DFT results

When Na3LiH4 (space group Pm-3m) is calculated with DFT (PBE), the ΔHf is -0.21 eV/atom.

When a two-dimensional crystal of BiSbSe3 (space group R3m) (layer number N = 1) is calculated with DFT (LDA) (remark: doubtful: it includes the strain energy of another functional's geometry), the ΔHf is -0.25 eV/atom.

We ran PET-OMat-S (machine-learned potential) on HfPdSi (space group Pnma) and found that its ΔHf is -0.94 eV/atom.

We ran DFT (PBE) on Fe2Ni3 (space group C2/m) and found that its ΔHf is -0.02 eV/atom.

We ran DFT (PBE) on GeSiO4 (space group P21/c) (remark: doubtful: it includes the strain energy of another functional's geometry) and found that its ΔHf is -2.07 eV/atom.

When CdZrS3 (space group R-3c) is calculated with PET-MAD-S 1.6 (machine-learned potential), the ΔHf is -1.32 eV/atom.

We ran DFT (r2SCAN) on Ti2Ni2GePt (space group Pmn21) (remark: doubtful: it includes the strain energy of another functional's geometry) and found that its ΔHf is -0.59 eV/atom.

We ran DFT (r2SCAN) on Ti2Pt2GeSi (space group R3m) (remark: doubtful: it includes the strain energy of another functional's geometry) and found that its ΔHf is -1.02 eV/atom.